Computed values

a-HfO<sub>2</sub> (initially 6.7 OH/nm²) with 0.8 OH/nm² replaced by F, 1.20 nm² supercell | HSE06//r2SCAN+rVV10 (remark: one patch of a glass that a learned potential made) | shift of the vacuum level from the unmodified surface (against the potential deep in the slab) 0.30 eV